DFT results

Calculations on a (001)-oriented CaMg₁₄CoO₁₆ surface [Pmmm] with r2SCAN+U (remark: with the H2O split) yield an adsorption energy of H₂O at a cation site of -0.75 eV and an adsorption energy difference (H₂O minus NH₃) at a metal or metalloid cation site of -0.17 eV.
Calculations on CsZnCoTe₃ [C222₁] with r2SCAN+rVV10 yield a maximum on-site magnetic moment of 2.13 μB, a μ0M of 0.00 T, an unsigned degree of spin polarisation at EF of 0.00 % and an energy change from FM to the most stable non-FM ordering of -46 meV per magnetic atom.
With BEEF-vdW, we obtain for Li₃Ca₃RhPd₂ [P6̄2m] a magnetic moment of 0.00 μB/atom.
With HSEsol, we obtain for Sr₅V₃O₁₃ [P6̄] a theoretical band-gap energy of 3.83 eV.
Calculations on Sc2TiN3 [I4/mmm] with r2SCAN yield a cell volume per atom of 10.7 Å3/atom.
Calculations on the (0001) surface of LiCaTeI [P-3m1] (against: InP) with band alignment (HSE06, as a correction to r2SCAN+rVV10) yield an E_CBM − E_CBM(InP) for the most stable facet in HSE06 of 1.30 eV, a VBO for holes coming from InP (HSE06, most stable face) of 0.88 eV and a lowest carrier injection barrier from InP calculated with the HSE06 hybrid functional of 0.88 eV.
Calculations on tetragonal monocalcium silicate perovskite [I4/mcm] with r2SCAN yield a ΔHf of -3.08 eV atom⁻¹. In experiments on CaSiO3 (wollastonite, P-1), the formation enthalpy is -1632 kJ/mol (298 K).
With r2SCAN, we obtain for Mg₂SeS [P6₃/mmc] a theoretical min. direct gap of 3.49 eV.
Calculations on NaCaBiMoO₆ [P2₁] with HSE06 yield a theoretical band-gap energy of 4.05 eV.
Calculations on yttrium sesquisulfide [R3̄m] with r2SCAN+D4 yield a ΔHf of -2.32 eV atom⁻¹. Measurements on Y2S3 (P21/m) find a formation enthalpy of -1180 kJ/mol (298 K).
With r2SCAN, we obtain for Ta₂FeOsAl₂ [P2₁/m] a bulk modulus B of 216 GPa.
With r2SCAN, we obtain for PbBe₂Si₂O₇ [Pmn2₁] a bulk modulus B of 79 GPa.